Calculated properties

an N vacancy with added 2 F near the interface of Si3N4 on the polar faces of Al0.25Ga0.75N, 1.4 Å into the Al0.25Ga0.75N from interface 1, the metal face, (0001), of Al0.25Ga0.75N against Si3N4 by DFT-HSE06 (remark: one site in one model; not checked against measurements) → binding energy (positive if bound) relative to 2 separate atoms of interstitial F 6.0 Å into the Al0.25Ga0.75N (Fermi level at the VBM of Al0.25Ga0.75N) 8.78 eV, binding energy (positive if bound) relative to 2 separate atoms of interstitial F 6.0 Å into the Al0.25Ga0.75N (Fermi level at mid-gap of Al0.25Ga0.75N) 6.36 eV, binding energy (positive if bound) relative to 2 separate atoms of interstitial F 6.0 Å into the Al0.25Ga0.75N (Fermi level at the CBM of Al0.25Ga0.75N) 3.12 eV